hexagonal Be₃SrO₄ (P6̄2c, No. 190), Ga_Be, Wyckoff 4f, x = 1/3, y = 2/3, z = 0.57, chemical potentials most favourable to this defect
functional: r²SCAN with HSE06 band edges
formation energy (charge +1, Fermi level at VBM): -1.93 eV
formation energy (charge 0, Fermi level at VBM): 2.70 eV
formation energy (charge -1, Fermi level at VBM): 6.88 eV
formation energy (charge -2, Fermi level at VBM): 12.64 eV
formation energy (charge -3, Fermi level at VBM): 19.15 eV

Ag2GaAlO4 (P-3m1), N on O's site, site 2d at 1/3 2/3 0.08, in equilibrium with the phases into which the crystal would decompose
functional: r²SCAN with HSE06 band edges
remark: further charges may be stable
formation energy (charge -1, Fermi level at VBM): 5.77 eV